Computed values

Formula	Symmetry	System	Functional	Remark	Result
rutile GeO2 (P42/mnm) with Cl on 3.12% of the O sites (2.2×10²¹ cm⁻³)	-	periodic array of neutral dopants, at the undoped r2SCAN lattice, no spin-orbit coupling	HSE06 on r2SCAN geometries	not checked against measurements	shift of the valence band edge on doping (aligned at the host's cores) -0.010 eV; spectral weight kept by the valence band edge 95 %; share of the valence band edge on Cl 4.9 %; shift of the conduction band edge on doping (aligned at the host's cores) -0.230 eV; spectral weight kept by the conduction band edge 97 %; share of the conduction band edge on Cl 1.9 %
SiO<sub>2</sub>(101) (α-cristobalite, 4.9 single silanols/nm²)	-	band of the bend of OH bonded to Zn (one mode per cell) at the reacting site before the step Zn-O-H* + Hf(NMe2)4 → Zn-O-Hf(NMe2)3* + HNMe2 (earlier: ZnMe2 binds at O-H and loses Me as CH4, then H2O replaces the grafted group's Me with OH, releasing CH4), 1.6 nm² supercell	rev-vdW-DF2	such values missed their lab check in r2SCAN+rVV10	harmonic wavenumber 790 cm-1
ZrSi2	Cmcm	interstitial F, most stable site, F next to 1 Si and 1 Zr, F taken from F2 gas	r2SCAN+rVV10 on rescaled r2SCAN geometries	not checked against measurements	solution energy (without zero-point energy) -0.97 eV; solution energy (with zero-point energy from r2SCAN) -0.93 eV
octafluorocyclobutane adsorbed on bare TiN(111), ending in Ti	-	coverage 1.08 per nm², reacted: split into 6 × F (on Ti) and C4F2 (on Ti), 6 C-F and 1 C-C bonds opened	rev-vdW-DF2	the same calculation in r2SCAN+rVV10 missed its lab check; other products may be lower	reactive adsorption energy from the gas (negative if exothermic) -22.03 eV
silicon carbide	F-43m	O_i at the 90° Si-core Shockley partial, Burgers vector 1/6⟨112⟩, line along ⟨110⟩, glide plane (111), core structure: glide set, with the double-period reconstruction, one defect per 12.3 Å of line	r²SCAN	-	distance from O to its nearest atom (at the core, charge 0) 1.58 Å; Löwdin charge of O (at the core, charge 0) -0.82 e; distance of its best site from the core's centre (charge 0) 1.1 Å; excess Voronoi volume of its best site in the clean core (charge 0) 6.3 %
zinc(II) oxide	P6<sub>3</sub>mc	Hg_Zn at the perfect basal screw dislocation, Burgers vector 1/3⟨11-20⟩, line along ⟨11-20⟩, core structure: shuffle set, in the middle of a six-membered ring, one defect per 12.9 Å of line	r²SCAN	-	distance from Hg to its nearest atom (in the bulk, charge 0) 2.23 Å; Löwdin charge of Hg (in the bulk, charge 0) 1.27 e; relaxation volume (in the bulk, charge 0) 9.4 Å³
dimolybdenum carbide	Pbcn	migration of the F interstitial, fastest direction: [001]	r2SCAN + harmonic transition-state theory	not checked against measurements	log10 of the diffusivity in m²/s (100 °C) -13.2; log10 of the diffusivity in m²/s (400 °C) -10.5; log10 of the diffusivity in m²/s (800 °C) -9.3; activation energy of diffusion (Arrhenius slope at 400 °C) 0.44 eV; log10 of the diffusion prefactor D0 in m²/s (400 °C) -7.2
heavily Nb-doped In<sub>2</sub>O<sub>3</sub> (Ia-3) with 1.56% substitution on the In sublattice (4.8×10²⁰ cm⁻³)	-	ordered array of neutral impurities, 6 nearest-neighbor O, pure host's r2SCAN lattice, local symmetry 2, spin-orbit coupling neglected	TASK on r2SCAN geometries	not checked against measurements	shift on doping of the lowest level into which the valence band edge splits -0.212 eV; spectral weight of the lowest level into which the valence band edge splits 19 %; shift on doping of the second-lowest level into which the valence band edge splits -0.003 eV; spectral weight of the second-lowest level into which the valence band edge splits 76 %
amorphous GaZnO_x (Ga/Zn = 1/5)	-	Zn atom (bonded to 4 O; 3.35 Å from the defect) at interstitial H (charge -1; as H on metal; nearest metals Zn at 1.7 Å, Ga at 1.8 Å, Zn at 2.2 Å, Zn at 3.0 Å and Zn at 3.1 Å)	HSE06 on r2SCAN geometries	such values missed their lab check; a learned potential made the glass; usually not the lowest form at this charge	quadrupole coupling C_Q of ⁶⁷Zn 12.5 MHz
antiferrodistortive strontium titanium oxide	-	Cd substitutional on Ti, charge -2, atom: Ti with 6 O at 1.80 to 2.01 Å, 3.9 Å from the defect	HSE06 ΔSCF on r2SCAN geometries	such values missed their lab check, which had only other elements	core-level Ti 2p binding-energy shift (relative to the perfect crystal) -0.28 eV
aqueous cleavage of the Ga-N bond of Ga(OH)F(H<sub>2</sub>O)-NHGa(OH)<sub>2</sub>(H<sub>2</sub>O) (a cluster model of GaN) by H<sub>2</sub>O<sub>2</sub> (keeping its O-O bond)	-	3 additional explicit H₂O, etchant at 1 mol L⁻¹, path starting with binding of the new group at the metal center	PBE0-D3(BJ)/SMD//B3LYP-D4	this method missed its lab check; the metal has fewer neighbors than in many solids, so may react far more easily than its film; the metal may hold too few waters; ωB97M-V's barriers on metals are below measured ones; forms with a further bridge, which can be much lower, were left out	Gibbs energy barrier at 25 °C (largest rise from the reactants or any minimum reached first) 75.0 kJ/mol; log10 of the Eyring rate per bond in s⁻¹ (25 °C, 1 mol/L of etchant) -0.3
reaction TiCpCl3(g) + 5 Al(C2H5)3(g) → Al3Ti(s) + AlCp(g) + AlCl3(g) + 15 C2H4(g) + 15/2 H2(g)	-	-	optB88-vdW//rev-vdW-DF2	this method missed its lab check, putting depositions too far uphill	electronic reaction energy 14.53 eV; reaction free energy with each gas at 1 bar (200 °C) 1.07 eV; reaction free energy with each gas at 1 bar (300 °C) -1.28 eV; reaction free energy with each gas at 1 bar (400 °C) -3.60 eV
Al3Ir	P63/mmc	free-standing 0.98 nm diameter [0001] nanowire, 38 atoms per repeat, as Al28Ir10	r²SCAN	this method missed its lab check on elements' work functions; partly reconstructed from the ideal cut; magnetic here, unlike the bulk, perhaps spuriously	work function 4.42 eV
diamond-cubic germanium	-	substitutional C adjacent to substitutional N, μ<sub>tot</sub>(q = -1) = 0 μB, μ<sub>tot</sub>(q = -2) = 1 μB, q = -1 in a metastable atomic configuration	HISS	it has rearranged away from the named sites; one charge is never the lowest (negative U); such values missed their lab check	vertical emission energy if radiative (electron capture at charge -1) 0.37 eV; vertical photoionization energy (electron release from charge -2) 0.61 eV; vertical emission energy if radiative (hole capture at charge -2) 0.45 eV; vertical photoionization energy (hole release from charge -1) 0.69 eV
zinc blende gallium(III) phosphide	-	O substitutional on P adjacent to a Zn substitutional on Ga, charge 0, atom: Zn with 3 P at 2.29 Å, part of the defect	r²SCAN	-	Bader charge of Zn (ground state) 0.63 e
amorphous InGaO_x (In/Ga = 3/1)	-	In atom (bonded to 6 O at 2.07 to 2.50 Å), quenched structure 7, no defects	LAK on r2SCAN geometries	such values missed their lab check, which had only other elements; a learned potential made the glass	quadrupole coupling C_Q of ¹¹⁵In 252 MHz
rutile stannic oxide	P4<sub>2</sub>/mnm	Li interstitial, in the q = +1 charge state	PBEsol (partly with r2SCAN force constants) + T-matrix	not checked against measurements; the defect's scattering is probably a little low; a charged defect's resonance can depend on the cell's size	lowest resonant phonon-scattering frequency (sharp or broad, from the scattering phase shifts) 2.3 THz
unmodified ruthenium (10-10)	-	ordered monolayer of the amine C4H11N (R-NH2 → RNH2*, R = butyl)	rev-vdW-DF2	not checked against measurements; a small difference, which magnifies errors	reaction energy per added molecule (on going from 3.49 to 4.36 per nm², negative if favourable) -1.2 eV
(2×1)-reconstructed Si(100) surface with each dimer atom capped by one Cl	-	C atom (in C6H18AlN3; bonded to 3 H and N; C-N 1.49 Å; one of 2 alike) of reacted Al(NMe2)3 (turned into C6H18AlClN3 (with Cl from the slab, on Si)), at a coverage of 0.85/nm²	HSE06 ΔSCF on r2SCAN+rVV10 geometries	its lab check passed, but had no case like this; other products may be lower	core-level C 1s binding energy (from the vacuum level of the adsorbate-free surface, calibrated to one measured line) 290.55 eV
InP(111)A-2×2, otherwise clean	-	reaction C(CH3)3* → H* + CH2C(CH3)2(g) (β-hydride elimination; the group's β H atom goes to the In atom that bore the alkyl) at two bonded surface atoms (In-C(CH3)3 and bare P), surface cell area 1.80 nm²	rev-vdW-DF2//r2SCAN+rVV10	not checked against measurements	reaction energy (to the separated products) 1.17 eV
Al1 Os1	Pm-3m	I bound to the Os vacancy, I coordinated by 8 Al and 6 Os	r²SCAN	-	shortest I-Al distance 2.81 Å; shortest I-Os distance 2.98 Å; distance of I from the nearest ideal Os site (a vacated one) 0.00 Å
hydroxylated MgO(111), with 13.1 bridging OH per nm²	-	band of the antisymmetric N-C stretch of CH3 bonded to N (3 modes per cell) at the reacting site after the step O-H* + Hf(NMe2)4 → O-Hf(NMe2)3* + HNMe2, 0.9 nm² cell	r2SCAN+rVV10	not checked against measurements; the product may have lower forms	infrared intensity (per cell, field normal to the surface) 7.2 km/mol
MoC	P-6m2	interstitial Ti	optB86b-vdW on r2SCAN geometries	not checked against measurements; it pushes an atom of Mo off its site	solution energy (against bulk Ti) 6.95 eV
amorphous In2O3	-	In atom (neighbours O at 2.10, 2.12, 2.16 and 2.21 Å; H at 1.90 Å; nearest metal In at 3.28 Å; 1.9 Å from the defect) at interstitial H (charge -1; as H on metal; nearest metals In at 1.9 Å, In at 2.0 Å, In at 2.8 Å, In at 3.0 Å and In at 3.3 Å)	HSE06 ΔSCF on r2SCAN geometries	not checked against measurements; a learned potential made the glass; usually not the lowest form at this charge; without the cell's charged background, about 0.2 eV higher per unit of positive charge	core-level In 3d binding-energy shift (relative to its element's mean in the defect-free film) -0.33 eV
In-Ga-Zn oxide (amorphous, 1:3:6 metal atomic ratio)	-	Zn atom (bonded to 4 O; 2.52 Å from the defect) at an O vacancy holding one H (charge -1; as H on metal; the missing O was bonded to 2 Ga and 1 Zn; nearest metals Ga at 1.7 Å, Zn at 1.9 Å, Ga at 2.5 Å, Zn at 3.2 Å and Ga at 3.3 Å)	r²SCAN	such values missed their lab check; a learned potential made the glass; it may ionize in a larger cell; metals trap two of the electrons, and in HSE06 such forms are almost never as stable as charge +1; the sign means little, as η is near 1	quadrupole coupling C_Q of ⁶⁷Zn -34.0 MHz; field-gradient asymmetry η 1
bare Ag(111)	-	ordered monolayer of the carboxylic acid C7H6O2 (R-COOH → RCOO* + ½ H2, R = phenyl), 4.63 molecules per nm², 2 per cell	rev-vdW-DF2	this kind of calculation missed its lab check; such changes were mostly too negative	change in work function on coating -0.79 eV
Si dangling bond back-bonded to three Si atoms near the HfO<sub>2</sub>/Si(001) interface	-	0.7 Å into the Si from interface 2, the lower (001) face of Si against HfO2, total charge 0, reaction: Si-H + HF → Si-F + H2	RPBE	one path at one site in one model; not checked against measurements	energy of the initial state relative to the neutral passivated site alone and HF in the gas -0.09 eV; energy of the transition state relative to the neutral passivated site alone and HF in the gas 1.38 eV; energy of the final state relative to the neutral passivated site alone and HF in the gas -0.72 eV; reaction energy from separated reactants to separated products -1.07 eV
amorphous In-Ga oxide (In:Ga = 2:1)	-	In atom (bonded to 6 O; 3.61 Å from the defect) at interstitial H (charge -1; as H on metal; nearest metals Ga at 1.6 Å, In at 2.1 Å, Ga at 3.0 Å, Ga at 3.1 Å and Ga at 3.4 Å)	r²SCAN	such values missed their lab check, which had only other elements; a learned potential made the glass; usually not the lowest form at this charge	quadrupole coupling C_Q of ¹¹⁵In -180 MHz; field-gradient asymmetry η 0.57
molybdenum phosphide	P-6m2	Bi solute, chemical potentials bounded by the elemental phases or spontaneous vacancy formation, competing compounds not considered	r²SCAN	this method missed its lab check	equilibrium activation energy of diffusion by P vacancies, from its most stable site (Mo-rich) 4.24 eV; equilibrium activation energy of diffusion by P vacancies, from its most stable site (P-rich) 5.65 eV
amorphous InGaZnO<sub>4</sub> quenched at 270 K/ps	-	O atom (bonded to 2 Ga and 2 Zn; 3.51 Å from the defect) at an O vacancy (charge +2; the missing O was bonded to 1 In, 1 Ga and 1 Zn; nearest metals Zn at 1.9 Å, In at 2.2 Å, Zn at 2.5 Å, Ga at 3.1 Å and Zn at 3.4 Å)	r²SCAN	not checked against measurements; a learned potential made the glass; includes a lasting rearrangement of the glass; without the cell's charged background, about 0.2 eV higher per unit of positive charge; with the core hole its sign may differ	initial-state O 1s binding-energy shift (relative to its element's mean in the defect-free film) 0.42 eV; initial-state O 1s binding-energy shift (relative to the same atom without the defect) 0.04 eV
the reaction Mo(C6H6)2(NH3)* → Mo(C6H6)2* + NH3* on Mo/N-terminated β-Mo2N(001)	-	-	harmonic transition-state theory on RPBE//rev-vdW-DF2	an adsorbed state has a lower form, perhaps behind a barrier; the program warned about an electronic state; a lower minimum than the products' lies just after the saddle; no saddle, as the path falls straight to the products	log10 of the backward rate constant in s⁻¹ (300 °C, per site at unit coverages) 13.1
Cu2O	Pn-3m	Cl on O's site next to Zn on Cu's site, charge 0	r²SCAN	such values missed their lab check	initial-state O 1s binding-energy shift from the perfect crystal (one atom 3.5 Å from the defect's centre) 0.03 eV; initial-state O 1s binding-energy shift from the perfect crystal (one atom 4.1 Å from the defect's centre) -0.36 eV; initial-state O 1s binding-energy shift from the perfect crystal (one atom 4.2 Å from the defect's centre, the lower in value of 2 sorts there) -0.41 eV; initial-state O 1s binding-energy shift from the perfect crystal (one atom 4.2 Å from the defect's centre, the higher in value of 2 sorts there) 0.32 eV